compound & symmetry & system & theory & remark & result & expt. \\
\hline
chalcopyrite CuInS2 & I-42d & - & the study of doping limits (r2SCAN+rVV10, against HSE06's band edges) & - & n-type doping limit below the conduction-band bottom -0.201 eV; p-type doping limit above the valence-band top -0.19 eV & - \\
AlSc$_{23}$Ba$_{24}$O$_{60}$ & Pm & - & HSE & - & calculated band gap 4.1 eV & - \\
AsSeS5 & P1 & - & r2SCAN+rVV10 & - & shear modulus 4 GPa; Young's modulus 11 GPa & - \\
Sc$_{2}$BiO$_{2}$ & I4/mmm & (103) facet & GGA-PBEsol & - & work function 3.7 eV & - \\
Zr$_{5}$Ge$_{4}$ & Pnma & - & r²SCAN & - & density 7.11 g/cm³; energy above competing phases -35 meV/atom; cohesive energy 5.81 eV/atom; states at Fermi level 0.40 per eV per atom & - \\
Y$_{4}$P$_{3}$S & I4/mmm & (100) facet & r²SCAN & - & work function 3.2 eV & - \\
gamma-Ta$_{2}$Ba$_{4}$O$_{9}$ & P6$_{3}$/m & Cl$_{\mathrm{i}}$ & r²SCAN & - & binding energy of one added Cl atom -0.32 eV; volume that one added Cl atom takes up 16.8 Å³; change of the cell's net moment with one Cl atom added 1 μB & - \\
CuC6O4N6H4 & P21/c & - & HSE & - & calculated least direct gap 4.70 eV & - \\
InB31N32 & Imm2 & - & HSE06+D3 & - & calculated band gap 5.5 eV & - \\
Fe$_{7}$Ba$_{7}$F$_{34}$ & C2/m & - & r2SCAN+U & the magnetic order is undecided & largest atomic moment 4.06 μB; magnetisation 0.10 T; lead of parallel spins over the best other order -28 meV per magnetic atom & - \\
Ga$_{3}$MgAs$_{3}$Te & R3m & - & G0W0 with spin-orbit coupling & - & calculated band gap 1.1 eV & - \\
InSb$_{3}$Se$_{6}$ & P2$_{1}$/m & - & r²SCAN & - & electronic permittivity by r2SCAN 13.47 & - \\
tristrontium aluminate (Sr$_{3}$Al$_{2}$O$_{6}$) & R$\bar{3}$m & - & HSE & - & calculated band gap 4.9 eV & Sr3Al2O6 (Pa-3): band gap 6.3 eV \\
Nb$_{4}$Ti$_{3}$Ba$_{8}$O$_{24}$ & P$\bar{3}$m1 & carriers: electrons & HSE & - & electron mass in HSE06 without spin-orbit coupling, in the lightest direction 1.06 mₑ; assured density-of-states mass of the electrons in HSE06 without spin-orbit coupling 1.61 mₑ; complexity factor of the electrons in HSE06 without spin-orbit coupling 1.0; assured complexity factor of the electrons in HSE06 without spin-orbit coupling 1.0; least vertical distance from the electrons' band to the next, near its edge, in HSE06 without spin-orbit coupling 0.03 eV; least vertical distance from the electrons' band to the next, near its edge, in HSE06 without spin-orbit coupling, up to 5 eV 0.03 eV & - \\
Ba2MgSi2O7 & P-421m & - & r2SCAN+rVV10 & - & density-of-states mass of the electrons 0.49 mₑ; density-of-states mass of the holes 15.54 mₑ; electrons' least distance to the next band, among the states near their edge 0.97 eV; electron mass in the lightest direction 0.46 mₑ; electron mass in the heaviest direction 0.57 mₑ; distance from the electrons' edge to the other spin's 0.00 eV & - \\
Ru2B3 & P63/mmc & (10-10) surface & the study of adsorption in HSE06 (starting from r2SCAN's structures) & - & adsorption energy of H by HSE06 -0.624 eV; adsorption energy of CO by HSE06 -2.41 eV; adsorption energy of H less that of CO by HSE06 1.79 eV & - \\
GeV$_{3}$O$_{9}$ & P$\bar{1}$ & - & r2SCAN+U & the magnetic order is undecided & net magnetic moment 0.1 μB/atom & - \\
Bi$_{2}$Pd$_{2}$Sr & P2$_{1}$/m & - & r2SCAN+rVV10 & another defect is cheaper & energy of the cheapest swap of two unlike atoms 1.56 eV & - \\
Ga$_{4}$Ca$_{3}$O$_{9}$ & P$\bar{1}$ & carriers: electrons & HSE06 with spin-orbit coupling where it matters, over all directions & - & mean electron effective mass 0.40 m_e & - \\
Zn4V2O9 & P21 & - & a learned potential, on slabs that it relaxed and DFT didn't & - & mean surface energy of the equilibrium shape, from slabs that a learned potential relaxed and DFT didn't 0.90 J/m²; share of the equilibrium shape on its main form of face, from slabs that a learned potential relaxed and DFT didn't 39 %; flatness of the equilibrium shape, from slabs that a learned potential relaxed and DFT didn't 1.05; elongation of the equilibrium shape, from slabs that a learned potential relaxed and DFT didn't 1.02; sphericity of the equilibrium shape, from slabs that a learned potential relaxed and DFT didn't 0.928 & - \\
Ti$_{2}$SrO$_{5}$ & Cmcm & Na$_{\mathrm{Sr}}$ & the study of a defect in HSE06 (with r2SCAN's lattice and size correction) & - & defect's donor level by HSE06, below the conduction-band bottom 2.53 eV; defect's acceptor level by HSE06, above the valence-band top 1.42 eV; defect's deepest level by HSE06, from the nearer band edge 1.42 eV & - \\
AlZnAsS & R3m & - & HSE06+D3 & - & formation energy -0.8 eV/atom & - \\
Sc$_{3}$LaSe$_{6}$ & P2$_{1}$/m & - & r²SCAN & - & volume 24 Å³/atom & - \\
SnBa$_{2}$Te$_{3}$ & C2/c & (20$\bar{1}$) facet & the study of adsorption in HSE06+D4 (starting from r2SCAN+rVV10's structures) & - & adsorption energy of O by HSE06+D4 1.24 eV; adsorption energy of S by HSE06+D4 -0.05 eV; adsorption energy of O less that of S by HSE06+D4 1.284 eV & - \\